Calculated properties

Formula & Symmetry & System & Functional & Remark & Result \\
\hline
4H-SiC & P63mc & K on Si's site, 4H polytype, quasi-cubic (k) Si site, charge +1, 2 unpaired electrons, no free-carrier scattering, 1e20 defects/cm³, averaged over directions & r²SCAN + T-matrix and Boltzmann transport & this method missed its lab check on dopants that give free carriers; the defect's scattering is probably a little low; leaves out scattering by the defect's spin or reorientation & phonon thermal conductivity at 300 K with mean free paths limited to 20 nm by boundary scattering 23.8 W m-1 K-1; phonon thermal conductivity at 300 K with mean free paths limited to 100 nm by boundary scattering 48.5 W m-1 K-1; phonon thermal conductivity at 300 K with mean free paths limited to 1000 nm by boundary scattering 79.9 W m-1 K-1 \\
2H-MoS2 & P63/mmc & C on Mo's site & DD-RSH-CAM & a charge may not be stable & (2−/−) charge transition level above the VBM 1.14 eV; (2−/−) charge transition level below the CBM 0.23 eV \\
initially bare W(110), then modified (added F: 3.5 per nm²) & - & recoil ejection of WF from the surface, kick along the outward normal to the group WF as a whole with ligands that it shared with its neighbours, which has 10 W-W and 1 F-W bonds to the surface and whose W lies 1.57 Å below the highest atom, 0.85 nm² cell at 0 K & r²SCAN molecular dynamics & this method missed its lab check on differences between elements' cohesive energies; the threshold for a recoil of one of its atoms alone could be quite different & critical recoil energy 11.4 eV; threshold recoil energy as a multiple of the removal energy without relaxation 1.08 \\
[CeCl₂(OH)(H₂O)₄]⁺(aq) & - & spin singlet, pentagonal-bipyramidal coordination & B3LYP-D4/C-PCM with no outer waters & - & highest harmonic vibrational frequency 3826 cm-1 \\
amorphous In-Ga oxide (In:Ga = 3:1) & - & O atom (neighbours Ga at 1.98 Å (which has 5 O), Ga at 2.03 Å (5 O), In at 2.22 Å (6 O), In at 2.24 Å (6 O)), defect-free, quenched sample 7 & DFT (r2SCAN) & not checked against measurements; a learned potential made the glass & initial-state contribution to the O 1s binding energy shift from the average over O atoms in the defect-free film 0.25 eV \\
a 2-atom Fe cluster on TiN(111), with a full layer of O in the places of the next N & - & unreacted with the surface & RPBE & the same calculation in r2SCAN+rVV10 missed its lab check; an idealized termination & energy of the heaped or upright form relative to the flat-lying form 0.33 eV \\
entrance-channel complex of the gas-phase Ta(NH$_{2}$)$_{3}$Cl$_{2}$ + NH$_{3}$ → Ta(NH$_{2}$)$_{4}$Cl + HCl protolysis & - & spin singlet & PBE0-D3(BJ)//ωB97X-D3(BJ) & not checked against measurements & H(298 K) − ΣH(free reactants, 298 K) -78.2 kJ mol⁻¹ \\
Si0.5Ge0.5(100)-(2×1), with one Cl on each dimer atom & - & etch step (*Si)GeCl3 → *SiCl + GeCl2(g) (GeCl2 leaving; once the site has reacted with 2 Cl2), at the Ge that starts bonded to Cl at 2.18, Cl at 2.18, Cl at 2.20, Cl at 2.77 and Si at 2.53 Å, whose 2.18 Å bond breaks, whose 2.53 Å bond breaks, 1.22 nm² cell & HSE06-D3(BJ)//r²SCAN+rVV10 with a ωB97M-V cluster correction & r2SCAN+rVV10 missed its lab check on barriers; a lower path may exist; includes the strain of a crowded layer; one random arrangement of the alloy & energy barrier 0.45 eV \\
low-cristobalite SiO$_{2}$ (101) facet terminated by single silanols at 4.9/nm² & - & surface O atom (bonded to H and Si, and to Al of the adsorbate; donating an H bond to Cl; 0.3 Å above the adsorbate-free surface's top heavy atom) beside intact adsorbed [AlMe2Cl]2, adsorbed at a surface density of 0.61 × 10¹⁴ per cm² & r²SCAN ΔSCF on r²SCAN+rVV10 geometries & its lab check passed, but had no case like this; partly dissociated, with a bond stretched by over 18% & O 1s binding energy (referenced to the vacuum level of the adsorbate-free surface, calibrated to one measured line) 539.37 eV; XPS chemical shift of O 1s from the substrate component 1.40 eV; initial-state contribution to the O 1s core-level shift relative to the substrate peak 1.41 eV; relaxation contribution to the O 1s chemical shift with respect to the substrate peak -0.01 eV \\
antiferrodistortive SrTiO$_{3}$ & - & manganese substituting for titanium (Mn$_{Ti}$), total spin moment of 4 μB in the -1 charge state and 5 μB in the -2 charge state & DFT (r2SCAN) & one charge would lose its carrier to a band; depends on the cell's size; may include a distortion of the host itself; such energies were too low in their lab check & Franck-Condon photoionization energy for electron release from charge -2 0.97 eV; E$_{em}$ for hole capture at q = -2 (vertical, if radiative) 1.33 eV \\
initially bare α-Al2O3(0001), after replacing 10.2 O per nm² by 2 F each & - & reaction O(surface) + 2 HF(g) → 2 F(surface) + H2O(g), 1.37 nm² cell & r²SCAN+rVV10 & not checked against measurements; a rebuilt layer, which a real surface needn't reach & ΔE$_{r}$ averaged over the coverage interval starting at 7.3 nm⁻² and ending at this coverage -1.37 eV \\
one Sb adatom at the A step of Cu(111), the step with a square microfacet & - & - & RPBE & not checked against measurements & E$_{ads}$(step foot) relative to the gas-phase atom (negative = exothermic) -3.389 eV \\
F-43m GaSb containing 2.7×10²⁰ cm⁻³ of Si_Ga defects (1.56% of Ga sites) & - & neutral dopants in a periodic supercell, lattice constants fixed at the undoped r2SCAN+rVV10 values, without SOC & LAK on r²SCAN geometries & the same calculation in HSE06 missed its lab check & computed doped-minus-undoped band gap difference using the host-like band edges -0.090 eV \\
Hf/β-Mo$_{2}$N(001) (single adatom, clean surface) & - & - & transition-state theory on RPBE with rev-vdW-DF2's prefactor & the same calculation in r2SCAN+rVV10 missed its lab check on barriers & adatom hop rate per path along the easy diffusion direction at 25 °C 0.65 s⁻¹; adatom hop rate per path along the easy diffusion direction at 100 °C 190 s⁻¹; adatom hop rate per path along the easy diffusion direction at 250 °C 120000 s⁻¹; adatom hop rate per path along the easy diffusion direction at 400 °C 4.4e+06 s⁻¹ \\
the reaction Ru(EtCp)(dmpd)* → Ru(CH3C(CH)CHC(CH2)CH3)(EtCp)* + H* on Ru(10-15) & - & dmpd: 2,4-dimethylpentadienyl & harmonic transition-state theory on r²SCAN+rVV10//rev-vdW-DF2 & the same calculation in rev-vdW-DF2 missed its lab check on barriers; an adsorbate's ring lies on the surface, and has nearly left its metal & log10(k$_{rev}$/s⁻¹) at 300 °C, per site at unit coverages -4.4 \\
H-terminated Ge(100)-(2×1) (one H per dimer atom) & - & etch step (*Ge)2GeF2 + HF(g) + NH3(g) → (*Ge)GeF3 + *GeH + NH3(g) (HF breaking the Ge-Ge back bond, with NH3 as the proton's relay; once the site has reacted with 1 HF), simulation box with 1.28 nm² in-plane area & HSE06-D3(BJ)//r²SCAN+rVV10 & r2SCAN+rVV10 missed its lab check on barriers & E$_{a}$ (from the adsorbed state) 1.59 eV; transition state energy E$_{TS}$ referenced to the free reactants 0.50 eV; reverse activation energy relative to the adsorbed products 0.74 eV \\